Calculated properties

Task: estimate the rev-vdW-DF2 result for the (010) surface of Mg2Nb2O7 [C2/m] (13.1 Å film).
Answer: electron affinity 3.56 eV